DFT results

the product complex of the gas-phase ligand exchange GaH2(CH3) + AlH3 → GaH3 + AlH2(CH3), singlet; ωB97X-D3(BJ); H-Al Mayer bond order (extra bond between the reactants): 0.45; q_Hirshfeld (first reactant fragment): -0.05 e
product complex (PC) for the ligand exchange WH3Cl2(g) + AlH3(g) → WH4Cl(g) + AlH2Cl(g), doublet; ωB97X-D3(BJ); H-Al Mayer bond order (extra bond between the reactants): 0.15; q_Hirshfeld (first reactant fragment): -0.15 e; N_α − N_β on the first reactant fragment: 0.96